- ThCoPb (P6̄2m, #189): DFT (PBEsol) formation energy -0.30 eV/atom
- zincblende gallium nitride (F4̄3m, #216), neutral missing nitrogen atom, 32-site supercell, μ_Ga at the Ga-rich limit: AM05 (remark: doubtful: it includes the strain energy of another functional's geometry) formation energy 2.77 eV